bilayer of H-WSTe (S-W-Te from the bottom) sliding from AbA BaB to AbA CbC stacking, sites lettered from the bottom, anions in capitals
functional: optB86b-vdW
remark: not checked against measurements; rough, as the gap is nearly or fully closed; sensitive to the choice of valence shells
areal interlayer binding energy with AbA BaB stacking order: 26.40 meV Å⁻²
sliding energy barrier from AbA BaB stacking: 31.73 meV per unit cell
barrier height per area ΔE/A for sliding out of AbA BaB stacking: 3.277 meV Å⁻²
energy barrier E_b for sliding away from the AbA CbC registry: 3.41 meV per unit cell
maximum interlayer shear stress for sliding out of AbA BaB stacking: 657 MPa

nickel monosilicide in Pnma, C-O pair (C off-centre on a vacant Ni site and O off-centre on a vacant Ni site), MnP type structure, 96-site supercell, 2.59 Å apart, on lattice sites 3.85 Å apart, sharing 2 host neighbours, C beside 4 Si and 1 Ni, O beside 3 Si
functional: PBEsol on rescaled r2SCAN geometries
remark: not checked against measurements; may include binding to the vacancies beside the guests; the interaction reaches far, so further shells and periodic images may matter
pair binding energy (positive when binding is favorable): 0.078 eV

Ru diffusion along the Cu(111)/Si-terminated 3C-SiC(111) coincidence interface, matched at 13:9 surface cells, rotated by 13.9°, SiC strained by -1.4% and -1.4%
functional: r²SCAN
remark: this method missed its lab check; an idealized interface; may depend on the cell's width
energy of substitutional Ru paired with an Cu-site vacancy, relative to the lowest-energy Ru state there: 0.94 eV

diffusion of the N vacancy along the Σ13 (320)[001] symmetric tilt grain boundary in rock-salt TiN
functional: GGA-PBEsol
remark: not checked against measurements
ΔE_seg (reference: same defect in bulk TiN, negative = segregation favored): -0.40 eV

Ta-doped anatase TiO2 (I41/amd) with 3.12% of the Ti sites substituted (9.1×10²⁰ cm⁻³), periodic array of neutral dopants, at the undoped r2SCAN lattice, no spin-orbit coupling
functional: LAK on r2SCAN geometries
remark: the same calculation in HSE06 missed its lab check
theoretical dopant-induced band-gap change ΔE_g between host-derived band edges: 0.067 eV

NH3-promoted aqueous hydrolysis of the Si-H bond of the native-oxide-on-silicon model cluster Si(OSiH3)2(SiH3)-H, 3 further explicit waters, etchant at 1 mol/L, associative path
functional: ωB97M-V/SMD//B3LYP-D4
remark: this method missed its lab check
Gibbs free energy barrier at 25 °C (largest rise from the reactants or any preceding minimum): 64.0 kJ mol⁻¹
lg(k/s⁻¹) per bond from Eyring theory at 25 °C and c(etchant) = 1 mol/L: 1.6
common logarithm of the per-bond second-order rate constant k_2 in L mol⁻¹ s⁻¹ (Eyring theory, 25 °C, infinite dilution): 1.6

Au(111) (clean surface), ordered monolayer of the carboxylic acid C12H24O2 (R-COOH → RCOO* + ½ H2, R = undecyl), 4.58 molecules per nm², 1 per cell
functional: BEEF-vdW on rev-vdW-DF2 geometries
remark: this kind of calculation missed its lab check; such changes were mostly too negative; without the herringbone reconstruction
coating-induced work function change: -0.54 eV

Zn-for-W substitution in amorphous WSi2, mean over sites
functional: r²SCAN
remark: not checked against measurements; a learned potential made the glass; some hops differ from the host atom's; only 2 sites gave a value; sites were chosen for an easy hop of the host's atom
binding energy to a neighboring W vacancy (positive = attractive): 0.31 eV
vacancy-assisted diffusion activation energy measured from the W self-diffusion value (difference of migration barriers, less the binding to the vacancy): -1.50 eV